compound, space group, case, method, remark, result
Ti diffusion along the (21-31) twin boundary in hcp Ru, -, -, PBEsol, the same calculation in r2SCAN missed its lab check, energy of the substitutional Ti above the most stable state of Ti there 0.00 eV; energy of the pair of substitutional Ti and a vacancy on Ru sites above the most stable state of Ti there 1.02 eV; energy of the Ti interstitial or interstitialcy above the most stable state of Ti there 1.46 eV
alpha-gallium nitride, -, "Fe_{Ga}-Beᵢ pair, charge +2, spin 5/2, about Cs symmetry, nucleus: Be with 3 N at 1.66 to 1.67 Å and 6 Ga at 2.26 to 2.61 Å, part of the defect, 3.75 Å from the atom with the most spin", r2SCAN on HSE06 geometries, -, isotropic ⁹Be hyperfine coupling a -1.21 MHz; axial ⁹Be hyperfine coupling b (A∥ = a + 2b) -0.27 MHz; quadrupole coupling eQVzz/h of ⁹Be 1.74 MHz; net spin on the atom (in its Voronoi cell) 0.018 electrons
clean RuAl(110) surface, -, "ordered monolayer of the phosphonic acid C2H7O3P (R-PO(OH)2 → RPO3H* + ½ H2, R = ethyl), 3.19 molecules/nm², 2 per cell", optB88-vdW on rev-vdW-DF2 geometries, not checked against measurements; r2SCAN+rVV10's magnetism here may be an artefact, "reaction energy per molecule (from the uncoated surface and the gas, negative if favourable) -2.27 eV"
CO₂(ads) → CO(ads) + O(ads) on Ir(211) with a preadsorbed CO density of 9.1 nm⁻², -, lateral cell area: 1.09 nm², harmonic transition-state theory on RPBE//rev-vdW-DF2, -, "log10 of the backward rate constant in s⁻¹ (300 °C, per site at unit coverages) 7.0; log10 of the reaction probability per collision from the gas (300 °C, if the layer doesn't block it) -22.7"
isolated Fe adatom on Au(111) at an A step (square microfacet), -, -, PBEsol, "the same calculation in r2SCAN+rVV10 missed its lab check on metal adatoms; the adatom is metastable, as it's lower once it enters or rearranges the surface", "adsorption energy at the step's foot, from the free atom (negative if bound) -4.262 eV"
HCOOH on fluorinated bixbyite Y₂O₃(111) (3.1 bridging F/nm²), -, "adsorbed as the whole molecule, 0.52 per square nanometre", ωB97M-V//r2SCAN+rVV10, "not checked against measurements; at best metastable, as a reacted form is lower in r2SCAN+rVV10", adsorption energy (negative if bound) -1.41 eV
aqueous ligand-exchange step [As(C₂H₄NO₂)(OH)₅]⁻ + C₂H₅NO₂ = [AsO(C₂H₄NO₂)₂(OH)₂]⁻ + 2 H₂O, -, "ligand, in any protonation state: glycinate", PBE0-D3(BJ)/SMD//B3LYP-D4 with 12 explicit outer waters, "not checked against measurements, and ωB97M-V/SMD's mean absolute error on binding constants is 2.5 log units", log10 of the equilibrium constant at 25 °C -4.8
Au monomer on monolayer WS₂, -, -, r2SCAN+rVV10, -, distance to the nearest S atom (at its lowest site) 2.32 Å; height above the clean surface's outermost atom (at its lowest site) 2.29 Å; Bader charge (at its lowest site) -0.08 e; magnitude of its Hirshfeld spin moment (at its lowest site) 0.68 μB
single F-for-O substitution in an amorphous oxide with cation composition In:Ga:Zn = 5:1:3, -, average over sites, r2SCAN + transition-state theory, a learned potential made the glass; not checked against measurements; a lower hop is often missed; one hop doesn't show how mobile it is, "log10 of the lowest-barrier hop's rate per second (charge +1, F moves to another place, at 100 °C) -5.7; log10 of the lowest-barrier hop's rate per second (charge +1, F moves to another place, at 250 °C) -0.3; log10 of the lowest-barrier hop's rate per second (charge +1, F moves to another place, at 400 °C) 2.7"
wurtzite aluminum nitride, P6₃mc, "Pt_{Al}, charge -1, spin 1, about Cs symmetry, nucleus: N with 3 Al at 1.84 to 1.85 Å and 1 Pt at 2.17 Å, 2.17 Å from the atom with the most spin", HSE06, -, isotropic ¹⁴N hyperfine coupling a 11.4 MHz; axial ¹⁴N hyperfine coupling b (A∥ = a + 2b) 4.12 MHz; quadrupole coupling eQVzz/h of ¹⁴N 2.28 MHz; field-gradient asymmetry η 0.06; net spin on the atom (in its Voronoi cell) 0.178 electrons; net s spin on the atom (in its PAW sphere) 0.010 electrons
4H-silicon carbide, P6₃mc, "N_{C}-Si_{C} pair, 4H crystal, complex on hexagonal (h) and cubic (k) carbon sites, Q = 0, electron spin 1/2, roughly Cs geometry", DD-PBE0 on HSE06 geometries, this charge is never the stable one, net spin on all the C atoms 0.26 electrons; net spin on all the N atoms 0.06 electrons; net spin on all the Si atoms 0.69 electrons
aqueous-phase [Sn(HPO₄)(OH)(H₂O)]−, -, "distorted trigonal pyramidal, singlet, ligand bound by 1 phosphoryl O, protonated at phosphoryl O; ligand, in any protonation state: phosphate", B3LYP-D4/C-PCM with no outer waters, -, bond length from Sn to the ligand's phosphoryl O 2.144 Å; bond length from Sn to hydroxide 2.107 Å; bond length from Sn to water 2.352 Å
single interstitial Mo atom in a-SrTiO₃, -, "charge state +5, averaged over the lowest-energy site in each cell", r2SCAN, this method missed its lab check; a learned potential made the glass, distance from Mo to its nearest atom 1.76 Å
the reaction Rh(acac)(cod)* → Rh(acac)* + cod* on Rh(111) precovered with 11.4 Al per nm², -, "1.57 nm² cell, acac: acetylacetonate, cod: 1,5-cyclooctadiene", r2SCAN+rVV10//rev-vdW-DF2, "the same calculation in rev-vdW-DF2 missed its lab check on clean surfaces' barriers; the layer has a lower arrangement that the search missed; the barrier may be far too high, as the path may not begin at the reactant's lowest pose; the saddle has no imaginary mode on a rigid slab; the surface itself rearranges; the search may have missed a lower arrangement of the layer; the slab's lower magnetic state isn't used", energy of the transition state relative to the gas-phase reactant -3.25 eV
polar o-phase (Pca21) HfO₂ (101) film with 8 layers of metal ions and vacuum on both sides, -, "polarization along c, chlorine substituted for oxygen 2:1 on both surfaces, 1 O replaced per surface per 36 Å² cell", r2SCAN+rVV10, not checked against measurements; it may have no barrier to the lower form; only metastable, mean cation Bader charge in cation layer 1 (counted from the polarization's positive face) 2.57 e; mean cation Bader charge in cation layer 2 (counted from the polarization's positive face) 2.63 e; mean cation Bader charge in cation layer 3 (counted from the polarization's positive face) 2.66 e; mean cation Bader charge in cation layer 4 (counted from the polarization's positive face) 2.66 e; mean cation Bader charge in cation layer 5 (counted from the polarization's positive face) 2.66 e; mean cation Bader charge in cation layer 6 (counted from the polarization's positive face) 2.67 e
MgZn₃Se₄, P4̄3m, "Bi_{Zn}, ordered phase of the alloy, optimal growth conditions for incorporation, chemical potentials of 0 eV (Bi) and -0.99 eV (Zn) relative to their elemental references", r2SCAN with HSE06 band edges, not converged with the cell's size; an unsure finite-size correction; not checked against measurements, formation energy with Fermi level at valence band top (charge +3) 0.41 eV
W(110)/a-Al₂O₃/W(110) stack with 6.2 extra O atoms per nm², -, Al atom (bonded to 4 O at 1.75 to 1.91 Å and 1 F at 1.81 Å; bonded to the added F; 3.0 Å into the amorphous Al2O3 from the electrode's outer plane) at F on O's site (1.8 Å into the amorphous Al2O3 from the electrode's outer plane) in a stack, LAK ΔSCF on r2SCAN geometries, "atoms' shifts narrowly missed their lab check; one small model of the interface; the stack has a lower, rebuilt form; includes a wider rearrangement of the stack; atoms move off their sites; the oxide's binding energies are probably too high", "core-level Al 2p binding energy (from the Fermi level, calibrated to one measured line) 75.08 eV"
amorphous In-Ga oxide (In:Ga = 1:2), -, "O atom (bonded to 1 In and 2 Ga; 3.12 Å from the defect) at an O vacancy holding two H (charge +2; as one H on metal and a hydroxyl; the missing O was bonded to 2 In and 1 Ga; nearest metals Ga at 1.9 Å, In at 2.7 Å, Ga at 3.0 Å, Ga at 3.2 Å and In at 3.4 Å)", r2SCAN, such values missed their lab check; a learned potential made the glass, quadrupole coupling C_Q of ¹⁷O 4.15 MHz; field-gradient asymmetry η 0.77
Ga-vacancy defect near the interface of a pseudomorphically strained In₀.₅Ga₀.₅As epilayer on InP(001), -, "5.2 Å into the In₀.₅Ga₀.₅As from interface 1, site bonded to 4 As", HISS, one site in one model; shallow levels aren't counted; the defect moves or rebonds away from this site, stable charge with the Fermi level at the VBM of In0.5Ga0.5As 3 e; stable charge with the Fermi level at the CBM of In0.5Ga0.5As -3 e
InAl3P4, P-43m, "Mg on Al's site, an ordered alloy", HSE06, a further charge may be stable; not checked against measurements, highest stable charge 0.00 e; lowest stable charge -1 e
orthorhombic Hf0.5Zr0.5O2(100) on amorphous SiO2, -, Hf atom (bonded to 1 H at 1.96 Å and 6 O at 1.97 to 2.80 Å; bonded to the added H; 1.3 Å into the orthorhombic Hf0.5Zr0.5O2 from the interface) at an O vacancy with added 2 H (charge 0; 0.3 Å into the amorphous SiO2 from the interface) in a stack, r2SCAN ΔSCF on HSE06 geometries, atoms' shifts narrowly missed their lab check; one small model of the interface; the alloy is an ordered stand-in; atoms move off their sites; the frozen core made Hf's shifts 21% too large in test molecules, core-level Hf 4f binding-energy shift (relative to the same atom without the defect) -0.19 eV
am-Ga₂O₃, -, "O vacancy with one H 3.0 Å away (charge 0; as H on metal; the missing O was bonded to 3 Ga; the metals nearest to the vacant site are Ga at 1.2 Å, Ga at 1.8 Å, Ga at 2.5 Å, Ga at 3.1 Å and Ga at 3.2 Å)", r2SCAN, not checked against measurements; a learned potential made the glass; this form is never the stable one in HSE06, "standard deviation of the whole ESR pattern from In, Ga and H hyperfine splittings 93.3 mT; standard deviation of the whole ESR pattern from In, Ga and H hyperfine splittings (without the nucleus that adds most) 16.3 mT; participation ratio of the spin (as a share of a cell of about 180 atoms) 0.034"
a regular Ga-O bond near the interface of SiO2 on the polar faces of GaN, -, "0.0 Å into the GaN from interface 1, the Ga face, (0001), of GaN against SiO2, total charge 0, reaction: among the atoms of Ga-O + HF, a step that breaks Ga-O, Ga-F and O-H and forms Ga-F, Ga-O and O-H", HSE06, one path at one site in one model; a more direct path may be much lower; not checked against measurements, forward barrier 0.48 eV; reverse barrier 1.13 eV
clean VN(100) surface, -, "recoil ejection of N from the surface, outward normal impulse on the nitrogen atom, bound to the surface via 5 vanadium neighbors and recessed 0.09 Å from the highest atom, recoil energy 8.088 eV, one trajectory in a 0.67 nm² cell at 0 K", r2SCAN molecular dynamics, -, greatest force pulling the N back 4.60 eV/Å; rise of the N at the greatest force 1.25 Å; angle of its flight from the normal (as the N comes clear) 9 degrees; kinetic energy of its lateral motion (as the N comes clear) 0.01 eV; kinetic energy of the slab (as the N comes clear) 0.38 eV; largest displacement in the slab (as the N comes clear) 0.16 Å
Al4Sb3As, P-43m, "Ca on Al's site, an ordered alloy", G₀W₀@r2SCAN + r2SCAN+rVV10 relaxation energies, "not converged with the cell's size; spin-orbit coupling matters here, and is left out; not checked against measurements", transition level above valence band (0/-1) 0.24 eV
As₂Se₃ in non-crystalline form, -, "reaction Se-Se + H2 → Se-H + H-Se of one molecule with one Se-Se bond, at one 2.37 Å bond picked as typical, with the attacked Se bonded to 1 Se and 1 As, and the leaving Se to 1 Se and 1 As at an angle of 101° to the bond, before the molecule comes", r2SCAN+rVV10, a learned potential made the glass, Bader charge of the attacked Se -0.18 e; Bader charge of the leaving Se -0.18 e
one Hf_N substitutional defect at 4.3 Å depth under the TiN(100) surface, -, Hf displaced from the lattice site after relaxation, rev-vdW-DF2, -, height of Hf above the clean surface's top atoms -3.40 Å; displacement of Hf from the lattice site 1.23 Å; distance from Hf to the nearest N 2.10 Å; distance from Hf to the nearest Ti 2.24 Å; Bader charge of Hf 0.60 e; largest displacement of a host atom 0.84 Å
W substituting for Al at the Σ5 (310)[001] symmetric tilt grain boundary in L12 Al₃Sc, -, number of solute atoms per unit GB area = 1.89 nm⁻², LAK + Landauer transport, the same calculation in r2SCAN missed its lab check on pure metals' clean boundaries; may not be converged, specific resistance added to the clean boundary's -0.020 fΩ m²; specific resistance 1.78 fΩ m²; mean electron reflection probability 50.7 %; Landauer conductance per area 0.2843 ×10¹⁵ S/m²
amorphous Ga-Zn oxide (Ga:Zn = 2:1), -, "O atom (bonded to 2 Ga and 1 Zn; 3.62 Å from the defect) at an O vacancy (charge +2; the missing O was bonded to 2 Ga and 1 Zn; nearest metals Ga at 2.1 Å, Zn at 2.1 Å, Ga at 2.5 Å, Zn at 2.8 Å and Ga at 3.1 Å)", HSE06 on r2SCAN geometries, such values missed their lab check; a learned potential made the glass; includes a lasting rearrangement of the glass, quadrupole coupling C_Q of ¹⁷O 6.13 MHz
reaction 3 MoH2Cp2(g) + 2 Si2Cl6(g) + 12 H2(g) → Mo3Si(s) + 3 SiCl4(g) + 15 C2H4(g), -, -, r2SCAN+rVV10//rev-vdW-DF2, "this method missed its lab check, putting depositions too far uphill", electronic reaction energy -1.96 eV; reaction free energy with each gas at 1 bar (200 °C) -3.09 eV; reaction free energy with each gas at 1 bar (300 °C) -3.71 eV; reaction free energy with each gas at 1 bar (400 °C) -4.27 eV
baddeleyite (zirconia), -, "Mg_{Zr}, overall spin moment 1 μB when the defect charge is +1, 0 μB when it is 0", HISS, the same atoms are lower as another defect; the host itself traps this carrier about as well; this method missed its lab check, transition level above valence band (+1/0) 1.25 eV; transition level below conduction band (+1/0) 4.88 eV
rutile germanium dioxide, P4₂/mnm, "Znᵢ, at the lowest point of the migration energy curve", r2SCAN, not checked against measurements, "lowest principal value of the elastic dipole (positive if it expands the crystal) (charge +2, Fermi level at the valence band top) 10.4 eV; middle principal value of the elastic dipole (positive if it expands the crystal) (charge +2, Fermi level at the valence band top) 24.0 eV; highest principal value of the elastic dipole (positive if it expands the crystal) (charge +2, Fermi level at the valence band top) 32.6 eV"